Compound	System	Functional	Remark	Result
isolated C⁰–Ru⁰ atom pair	lowest state found, head-on (180° c.m. scattering), c.m. energies	scalar-relativistic ωB97M-V	not checked against measurements	minimum interatomic separation R_min in a collision at 1 eV 1.215 Å; minimum interatomic separation R_min in a collision at 3 eV 1.183 Å; minimum interatomic separation R_min in a collision at 10 eV 1.102 Å; minimum interatomic separation R_min in a collision at 30 eV 0.974 Å; minimum interatomic separation R_min in a collision at 100 eV 0.794 Å; minimum interatomic separation R_min in a collision at 300 eV 0.606 Å
an isolated pair of neutral Al and Y atoms	lowest electronic state found, head-on collision, by centre-of-mass energy	scalar-relativistic PBE0	not checked against measurements	minimum interatomic separation R_min in a collision at 1 eV 2.077 Å; minimum interatomic separation R_min in a collision at 3 eV 1.896 Å; minimum interatomic separation R_min in a collision at 10 eV 1.600 Å; minimum interatomic separation R_min in a collision at 30 eV 1.323 Å; minimum interatomic separation R_min in a collision at 100 eV 1.017 Å; minimum interatomic separation R_min in a collision at 300 eV 0.734 Å
isolated Ba⁰–Tl⁰ atom pair	lowest state found, head-on (180° c.m. scattering), c.m. energies	scalar-relativistic PBE0	not checked against measurements; lacks spin-orbit coupling, which matters here	minimum interatomic separation R_min in a collision at 1 eV 2.491 Å; minimum interatomic separation R_min in a collision at 3 eV 2.291 Å; minimum interatomic separation R_min in a collision at 10 eV 1.973 Å; minimum interatomic separation R_min in a collision at 30 eV 1.656 Å; minimum interatomic separation R_min in a collision at 100 eV 1.322 Å
isolated Ca⁰–Xe⁰ atom pair	lowest state found, head-on (180° c.m. scattering), c.m. energies	scalar-relativistic ωB97M-V	not checked against measurements	minimum interatomic separation R_min in a collision at 1 eV 2.734 Å; minimum interatomic separation R_min in a collision at 3 eV 2.323 Å; minimum interatomic separation R_min in a collision at 10 eV 1.925 Å; minimum interatomic separation R_min in a collision at 30 eV 1.571 Å; minimum interatomic separation R_min in a collision at 100 eV 1.192 Å; minimum interatomic separation R_min in a collision at 300 eV 0.883 Å
isolated As⁰–W⁰ atom pair	lowest state found, head-on (180° c.m. scattering), c.m. energies	scalar-relativistic LDA	not checked against measurements	minimum interatomic separation R_min in a collision at 300 eV 0.896 Å; minimum interatomic separation R_min in a collision at 1000 eV 0.667 Å; minimum interatomic separation R_min in a collision at 3000 eV 0.4937 Å
isolated V⁰–Mn⁰ atom pair	lowest state found, head-on (180° c.m. scattering), c.m. energies	scalar-relativistic CCSD(T)	not checked against measurements; less sure, as one determinant describes the pair poorly	minimum interatomic separation R_min in a collision at 1 eV 1.449 Å; minimum interatomic separation R_min in a collision at 3 eV 1.364 Å; minimum interatomic separation R_min in a collision at 10 eV 1.227 Å
isolated Rb⁰–I⁰ atom pair	lowest state found, head-on (180° c.m. scattering), c.m. energies	scalar-relativistic Hartree-Fock	not checked against measurements	minimum interatomic separation R_min in a collision at 1 eV 2.375 Å; minimum interatomic separation R_min in a collision at 3 eV 2.247 Å; minimum interatomic separation R_min in a collision at 10 eV 1.987 Å; minimum interatomic separation R_min in a collision at 30 eV 1.646 Å; minimum interatomic separation R_min in a collision at 100 eV 1.271 Å; minimum interatomic separation R_min in a collision at 300 eV 0.964 Å
isolated Ga⁰–Kr⁰ atom pair	lowest state found, head-on (180° c.m. scattering), c.m. energies	scalar-relativistic PBE0	not checked against measurements	minimum interatomic separation R_min in a collision at 1 eV 2.353 Å; minimum interatomic separation R_min in a collision at 3 eV 2.028 Å; minimum interatomic separation R_min in a collision at 10 eV 1.676 Å; minimum interatomic separation R_min in a collision at 30 eV 1.374 Å; minimum interatomic separation R_min in a collision at 100 eV 1.062 Å; minimum interatomic separation R_min in a collision at 300 eV 0.818 Å
an isolated pair of neutral Zr and Rh atoms	lowest electronic state found, head-on collision, by centre-of-mass energy	scalar-relativistic MP2	not checked against measurements; far from CCSD(T), as second order isn't enough	minimum interatomic separation R_min in a collision at 1 eV 1.579 Å; minimum interatomic separation R_min in a collision at 3 eV 1.546 Å; minimum interatomic separation R_min in a collision at 10 eV 1.460 Å; minimum interatomic separation R_min in a collision at 30 eV 1.320 Å
an isolated pair of neutral Be and Bi atoms	lowest electronic state found, head-on collision, by centre-of-mass energy	scalar-relativistic Hartree-Fock	not checked against measurements	minimum interatomic separation R_min in a collision at 300 eV 0.630 Å; minimum interatomic separation R_min in a collision at 1000 eV 0.4108 Å; minimum interatomic separation R_min in a collision at 3000 eV 0.262 Å
isolated O⁰–Zr⁰ atom pair	lowest state found, head-on (180° c.m. scattering), c.m. energies	scalar-relativistic PBE0	not checked against measurements	minimum interatomic separation R_min in a collision at 1000 eV 0.4325 Å; minimum interatomic separation R_min in a collision at 3000 eV 0.2816 Å
isolated Co⁰–Mo⁰ atom pair	lowest state found, head-on (180° c.m. scattering), c.m. energies	scalar-relativistic ωB97M-V	not checked against measurements	minimum interatomic separation R_min in a collision at 1 eV 1.839 Å; minimum interatomic separation R_min in a collision at 3 eV 1.645 Å; minimum interatomic separation R_min in a collision at 10 eV 1.423 Å; minimum interatomic separation R_min in a collision at 30 eV 1.228 Å; minimum interatomic separation R_min in a collision at 100 eV 1.002 Å; minimum interatomic separation R_min in a collision at 300 eV 0.798 Å